Calculated properties

| formula | symmetry | theory | theoretical band gap [eV] |
|---|---|---|---|
| Sc2SeS2 | C2/m | HSE | 1.49 |
| Zn5MgO6 | Cmmm | r²SCAN | 1.66 |
| AgCaP | P63/mmc | HSE | 0.79 |
| WAgNaSe4 | I222 | rev-vdW-DF2 | 0.69 |
| Sr2ScHO3 | I4mm | HSE | 5.54 |
| AgBiSeBr2 | Cmcm | HSE | 1.30 |
| MgPH | C2 | HSE | 2.84 |
| Ag2Ca3NaP3 | Amm2 | r²SCAN | 0.70 |
| trisodium yttrium hexafluoride | P21 | HSE | 8.45 |
| NbPb4Se2 | P3m1 | r2SCAN+rVV10 | 0.00 |
| Mg3ONBr | R3m | HSE | 2.93 |
| AlPb2SbO6 | R3m | HSE | 3.42 |
| CdBaAs2O7 | P-1 | G0W0 with spin-orbit coupling | 5.54 |
| ZnOs2Ta | Fm-3m | r²SCAN | 0.00 |
| Ba2GeS3F2 | Pnma | HSE | 3.79 |
| InLuRb2F6 | Fm-3m | HSE | 4.38 |